compound & space group & system & method & remark & result \\
\hline
clean Ru(0001) & - & C atom (in C14H18Ru; bonded to 3 H and C; one of 2 alike) of reacted Ru(EtCp)2 (rearranged), coverage 0.99 per nm² & r2SCAN ΔSCF on r2SCAN+rVV10 geometries & not checked against measurements; other products may be lower & initial-state part of the C 1s shift (relative to C bonded to 3 H and C in gaseous Ru(EtCp)2, after adding the adsorbate-free surface's work function) 1.48 eV \\
clean GaN(10$\bar{1}$0) surface & - & C atom (bonded to H, N and C; one of 2 alike) of intact adsorbed pyridine, coverage 1.01 per nm² & r2SCAN ΔSCF on r2SCAN+rVV10 geometries & not checked against measurements & initial-state part of the C 1s shift (relative to C bonded to H, N and C in gaseous pyridine) 1.57 eV \\
adsorbate-free Si(111) (2×2) surface with adatoms and rest atoms & - & C atom (bonded to 2 H, C and S) of intact adsorbed EtSH, coverage 0.65 per nm² & r2SCAN ΔSCF on r2SCAN+rVV10 geometries & not checked against measurements; the real surface's full reconstruction is left out; at best metastable, as a reacted form is lower & initial-state part of the C 1s shift (relative to C bonded to 2 H, C and S in gaseous EtSH) 1.58 eV \\
O-terminated TiN(111) (1 ML of O on the sites of the next N layer, with H on one third of the O atoms) & - & C atom (in C2H6In; bonded to 3 H and In; one of 2 alike) of the adsorbed product of the step O-H* + InMe3 → O-InMe2* + CH4, coverage 1.08 per nm² & r2SCAN ΔSCF on r2SCAN+rVV10 geometries & not checked against measurements; an idealized termination; the product may have lower forms & initial-state part of the C 1s shift (relative to C bonded to 3 H and In in gaseous InMe3, after adding the adsorbate-free surface's work function) 0.04 eV \\
surface-fluorinated bixbyite Y$_{2}$O$_{3}$(111) (3.1 F_br/nm²) & - & C atom (in C5HF6O2; bonded to 3 F and C; C-F 1.33 to 1.35 Å, C-C 1.54 Å) of reacted hexafluoroacetylacetone (enol) (split into C5HF6O2 (on Y) and H (on O)), coverage 0.52 per nm² & r2SCAN ΔSCF on r2SCAN+rVV10 geometries & not checked against measurements; other products may be lower & initial-state part of the C 1s shift (relative to C bonded to 3 F and C in gaseous Hhfac, 1.34, 1.34, 1.34 and 1.52 Å from its heavy neighbours) -0.61 eV \\
clean Ta(110) & - & C atom (in CH3Ga; bonded to 3 H and Ga) of reacted GaMe3 (split into CH3Ga (on Ta) and 2 × CH3 (on Ta)), coverage 0.81 per nm² & r2SCAN ΔSCF on r2SCAN+rVV10 geometries & not checked against measurements; other products may be lower & initial-state part of the C 1s shift (relative to C bonded to 3 H and Ga in gaseous GaMe3, after adding the adsorbate-free surface's work function) 1.14 eV \\
monoclinic ZrO2 & P21/c & C on O's site next to La on Zr's site, charge +3, on the O site with 3 Zr at 2.05 to 2.16 Å, atom: C with 2 O at 1.31 to 1.32 Å and 2 Zr at 2.47 to 2.62 Å, part of the defect & r2SCAN ΔSCF & such values missed their lab check & initial-state contribution to the C 1s core-level shift relative to interstitial C in charge state +4 -2.85 eV \\
hydroxylated h-La$_{2}$O$_{3}$(0001) with 10.0 OH nm⁻² & - & C atom (in CHO2; bonded to H and 2 O) of the adsorbed product of the step OH* + HCOOH → O2CH* + H2O, coverage 0.83 per nm² & r2SCAN ΔSCF on r2SCAN+rVV10 geometries & not checked against measurements; one of several forms of this termination; the surface is metastable, as it has a lower form; the product may have lower forms & initial-state C 1s core-level shift vs. C bonded to H and 2 O in gas-phase HCOOH -1.08 eV \\